1. thiogallate-type Al₂CdS₄: DFT (PBEsol) lattice constant a 5.522 Å, lattice constant c 10.14 Å [lab value: a = 5.552 Å (tetragonal, single crystal)]
2. BaAl4SeS6 [P1], middle pair: HSE06 hybrid DFT lattice constant a 5.949 Å, b lattice parameter 6.303 Å, lattice constant c 15.13 Å, closest separation of the Se atom pair 4.192 Å
3. Ca2SnO4 [Pbam], Y substituting for Ca, 1 in 8: r2SCAN meta-GGA lattice constant a 5.754 Å, b lattice parameter 9.701 Å, lattice constant c 3.304 Å, mean dopant–neighbour distance over the 7 closest atoms 2.372 Å, lattice volume change on a per-atom basis 1.177 %
4. MoSr₂O₅ [C2/m, no. 12], yttrium-on-strontium substitution (6-fold site), 1/8 substitution: HSE06 hybrid DFT lattice constant a 12.46 Å, b lattice parameter 6.220 Å, lattice constant c 7.103 Å, mean dopant–neighbour distance over the 6 closest atoms 2.355 Å, lattice volume change on a per-atom basis -3.261 %
5. SnHfO₄ [Pmmm, no. 47], chlorine-on-oxygen substitution (next to 1 Hf and 2 Sn), 6.25% Cl substitution: r2SCAN meta-GGA lattice constant a 3.251 Å, b lattice parameter 6.803 Å, lattice constant c 7.107 Å, mean dopant–neighbour distance over the 3 closest atoms 2.422 Å, lattice volume change on a per-atom basis 6.072 %
6. KTi2F7 [Cmmm]: r2SCAN meta-GGA lattice constant a 6.411 Å, b lattice parameter 10.23 Å, lattice constant c 3.981 Å
7. HgZn2Te3 [Cc]: HSE06 hybrid DFT lattice constant a 7.684 Å, b lattice parameter 13.33 Å, lattice constant c 7.683 Å, volumetric mass density 6.388 g/cc, mean NN distance 2.687 Å, β (conventional cell) 109.3 degrees
8. Ni₅Pt₄Ir [P4/mmm, no. 123]: DFT (PBEsol) lattice constant a 2.669 Å, lattice constant c 17.81 Å